Calculated properties

formula  symmetry  system  functional  remark  result
SrAg6Si2  P4/mmm  -  DFT-HSE06  -  V/N 19 Å³ per atom
CaSc2O4  Pnma  at 10 gigapascals  DFT-r2SCAN  -  calculated minimum vertical band gap 4.001 eV
GaAl3P4  Pmm2  -  DFT-PBEsol  -  V/N 20 Å³ per atom
V3As2  P4/m  (110) plane strained biaxially by -1.5%  CHGNet 0.3.0 (machine-learned potential)  -  E(ε) − E(0) 1.796 meV atom⁻¹; direction-averaged in-plane stress σ_ip (positive for tension) -1.277 GPa
KCu3S2  R-3m  -  DFT-HSE06  doubtful: it includes the strain energy of another functional's geometry  E_f -0.4 eV/atom
CsBe4As3  P4/mmm  uniaxial [001] strain of -3%  DFT-HSE06  -  V/N 18 Å³ per atom
TiAuF6  Fm-3m  -  DFT (LDA)  -  DOS within ~0.2 eV of E_F 0.665 states/eV per atom
Y3Sc3Al2N8  R3m  uniaxial [1-100] strain of +0.75%  HISS  -  calculated band gap E_g 1.6 eV